Computed values

| formula | symmetry | system | method | remark | result |
|---|---|---|---|---|---|
| orthorhombic BrH3Si | No. 36 | at 4 GPa | evGW+BSE | - | electron–hole binding energy of the lowest direct excitonic state 0.679 eV; lowest bright exciton energy 7.004 eV; n_BSE(589 nm) 1.887 |
| tetragonal C2Sr | - | -1.2% biaxial strain in the (110) plane | HSE06+BSE | - | electron–hole binding energy of the lowest direct excitonic state 0.734 eV; n_BSE(589 nm) 2.008 |
| monoclinic Br6K3Lu | No. 12 | on the lattice of K3LaBr6 | HSE06+BSE | doubtful | electron–hole binding energy of the lowest direct excitonic state 1.287 eV; lowest bright exciton energy 4.377 eV; n_BSE(589 nm) 1.857 |
| cubic AlNbO6Sr2 | No. 225 | +3% biaxial strain in the (111) plane, other dimensions held | HSE06+BSE | - | electron–hole binding energy of the lowest direct excitonic state 0.715 eV; n_BSE(589 nm) 2.192 |